First-principles data

KBiTi2O6 (space group Pmm2, No. 25) was studied in GGA-PBE (remark: doubtful), where its m_e* equals 1.79 m₀. hematite (Fe2O3) (+1.5% equibiaxial strain in (0001)) was studied in r²SCAN (remark: doubtful: the run may have ended in a false, metastable or unconverged electronic or spin state), where its m_e* equals 3.43 m₀. Within GFN1-xTB (tight binding), HfTi3O8 (space group Cm) (-0.75% biaxial strain in the (001) plane) is found to have a m_e* of 2.02 m₀. Na2CaH2Cl2 (space group P4/mmm, No. 123) was studied in PBE+D3(BJ), where its m_e* equals 0.62 m₀. Within AM05, SrAl2SnO6 (space group I-42m, No. 121) is found to have a m_e* of 0.32 m₀. Within GGA-PBEsol, fluorite CaF2 (under +6.75% shear between [001] and [110]) is found to have a m_e* of 0.55 m₀. Within r²SCAN, ZnInGaTe4 (space group C2) (-3% biaxial strain in the (001) plane) (remark: doubtful) is found to have a m_e* of 0.24 m₀. HfZrS2Se2 (space group P3m1, No. 156) (+1.2% equibiaxial strain in (0001)) was studied in LDA, where its m_e* equals 0.51 m₀. Al4HfTiO10 (space group Amm2, No. 38) (+2.4% (001) biaxial strain, out-of-plane dimension fixed) was studied in r²SCAN (remark: doubtful), where its m_e* equals 3.84 m₀. Within GGA-PBE, AlScInN3 (space group P3m1, No. 156) is found to have a m_e* of 0.53 m₀. Within mBJ, KNaH4N2 (space group Pm) (at 4.5 GPa) is found to have a m_e* of 0.56 m₀. La3AgSiS7 (space group P6_3, No. 173) (-0.5% equibiaxial strain in (0001)) was studied in GGA-PBE, where its m_e* equals 1.08 m₀.